Calculations on the binding of neutral C₄H₆O₆ to [RuO(OH)₄] in water yielding [RuO₂(C₄H₄O₆)(H₂O)] and 2 H₂O (ligand, in any protonation state: L-tartrate) with r2SCAN-D4/SMD//B3LYP-D4 with no outer waters (remark: not checked against measurements, and ωB97M-V/SMD's mean absolute error on binding constants is 9.3 log units) yield a log K_eq at 25 °C of 0.6.

With harmonic transition-state theory on optB88-vdW//rev-vdW-DF2, we obtain for the reaction Zr(CH3)* + H* → Zr* + CH4* on Al-terminated D023-ZrAl3(110) (remark: the same calculation in rev-vdW-DF2 missed its lab check on barriers; the saddle is only one stage's, and another may be higher; a lower minimum lies just before the saddle; DFT didn't follow the whole path) a log10 of the site-normalized forward rate constant in s⁻¹ at unit coverages, 200 °C of 5.7, a log10 of the site-normalized forward rate constant in s⁻¹ at unit coverages, 300 °C of 6.8 and a log10 of the site-normalized forward rate constant in s⁻¹ at unit coverages, 400 °C of 7.5.

Calculations on the aq. reaction producing HCl + SiH(OH)(SiH₃)(OSiH₃) from HOCl + SiH(OH)(SiH₃)₂ (undissociated molecules at 1 mol/L in pure water, no explicit solvent) with LC-ωPBE-D3(BJ)/SMD//B3LYP-D4 (remark: checked against only a few measurements) yield a Gibbs free energy of reaction at 25 °C of -435.4 kJ mol⁻¹.

Calculations on the reaction SiH3Cl(g) → SiH3* + Cl* (dissociative adsorption) at the two atoms of one dimer (bare Ge and bare Ge) on otherwise Cl-covered Ge(001)-2×1 (2.56 nm² cell) with r2SCAN+rVV10 yield a r(Si-Ge), bond formed, in the product geometry of 2.40 Å and a r(Cl-Ge), bond formed, in the product geometry of 2.17 Å.

Calculations on gaseous SnCl2(SMe2) (name: dichloro(dimethyl sulfide)tin) with G0W0@ωB97X-D3(BJ)//ωB97X-D3(BJ) (remark: not checked against measurements) yield a BE of occupied level 8 (levels counted from the highest, degeneracies grouped) of 15.2 eV, a BE of occupied level 9 (levels counted from the highest, degeneracies grouped) of 15.3 eV, a BE of occupied level 10 (levels counted from the highest, degeneracies grouped) of 15.6 eV, a BE of occupied level 11 (levels counted from the highest, degeneracies grouped) of 16.3 eV, a BE of occupied level 12 (levels counted from the highest, degeneracies grouped) of 16.4 eV and a BE of occupied level 13 (levels counted from the highest, degeneracies grouped) of 20.7 eV.

With PBEsol on r2SCAN geometries, we obtain for Si on Ta's site in TaN in P-62m (the lowest of the inequivalent sites, rich limits set by the pure elements or spontaneous vacancies, ignoring other compounds) (remark: not checked against measurements; may not be converged with the cell's size) a solution energy of Si under Ta-rich conditions, relative to bulk Si of 2.54 eV and a solution energy of Si under N-rich conditions, relative to bulk Si of -0.14 eV.

With r2SCAN molecular dynamics, we obtain for the recoil ejection of H from the surface of HBr/Si(100) at a coverage of 5.1 HBr per nm² (starting from the clean p(2×2) buckled-dimer surface) (kick along the outward normal to the H atom, which has 1 H-Si bond to the surface and lies 1.07 Å below the highest atom, 1.18 nm² cell at 0 K, one trajectory after a recoil of 3.932 eV) a height of the H atom above its initial position at 2.04 fs of 0.53 Å, a height of the H atom above its initial position at 4.53 fs of 1.05 Å, a height of the H atom above its initial position at 8.01 fs of 1.52 Å, a height of the H atom above its initial position at 14.46 fs of 2.01 Å, a height of the H atom above its initial position at 54.9 fs of 2.51 Å and a height of the H atom above its initial position at 72.96 fs of 3.03 Å.

With r2SCAN+rVV10, we obtain for a surface Si atom (bonded to O and 2 C, and to O of the adsorbate; 1.3 Å below the adsorbate-free surface's top heavy atom) beside reacted tBuCOOH (turned into C6H13O2 (with CH3 from the slab, on Si)) on TMS-silylated amorphous SiO₂ with 2.1 O-SiMe3 and 2.1 OH per nm² (coverage 0.69 per nm²) (remark: one small patch, and a learned potential made the glass; the surface is metastable, as it has a lower form; other products may be lower) a silicon–oxygen bond length of 1.65 Å, a silicon–carbon bond length of 1.85 Å and a length of the Si-O bond to the adsorbed species of 1.64 Å.

Calculations on the (Lu_Hf + Cuᵢ) complex in monoclinic hafnium(IV) oxide in No. 14 (charge +1, spin 1/2, about C1 symmetry, nucleus: O with 1 Cu at 1.91 Å, 2 Hf at 2.11 to 2.18 Å and 1 Lu at 2.25 Å, 1.91 Å from the atom with the most spin) with DFT-HSE06 yield a Fermi contact hyperfine coupling a_iso of ¹⁷O of -39.5 MHz, an A_dip(¹⁷O) (A∥ = A_iso + 2A_dip) of -16.4 MHz, a ¹⁷O quadrupole coupling constant of -3.76 MHz, an EFG asymmetry parameter η of 0.51, a Voronoi atomic spin population ρ of 0.091 electrons and an integrated s spin density inside the atomic PAW sphere of 0.005 electrons.

Calculations on gaseous AlMe2(OH2) (name: aquadimethylaluminium) with binary-encounter-Bethe (BEB) theory on G0W0 levels//ωB97X-D3(BJ) (remark: not checked against measurements) yield an electron-impact total ionization cross section (TICS) at 50 eV of 13.1 Å², an electron-impact total ionization cross section (TICS) at 70 eV of 13.3 Å², an electron-impact total ionization cross section (TICS) at 100 eV of 12.6 Å², an electron-impact total ionization cross section (TICS) at 200 eV of 9.66 Å², an electron-impact total ionization cross section (TICS) at 500 eV of 5.53 Å² and an electron-impact total ionization cross section (TICS) at 1000 eV of 3.32 Å².

With r2SCAN+rVV10 with HSE06 band edges, we obtain for interstitial Cu in BiSbTe3 in P2/m (an ordered alloy, in the growth that favours it most, with chemical potentials relative to the elements of 0 eV for Cu) (remark: an unsure finite-size correction; a lower state may be missing; not checked against measurements) a defect formation energy of the +1 charge state for E_F at the valence band edge of 0.25 eV and a defect formation enthalpy with the Fermi energy at midgap of 0.55 eV.

With r2SCAN+rVV10//rev-vdW-DF2, we obtain for the reaction SiHCl3* → SiHCl2* + Cl* on Si-terminated CoSi2(111) precovered with 2.7 Me-amd per nm² (1.49 nm² cell, Me-amd: N,N'-dimethylacetamidinate) (remark: the same calculation in rev-vdW-DF2 missed its lab check on clean surfaces' barriers; the layer has a lower arrangement that the search missed; the barrier may be too low, as DFT didn't follow the whole path) a barrier height from the adsorbed reactant to the transition state of 1.03 eV and a transition-state energy relative to the gas-phase reactant of 0.59 eV.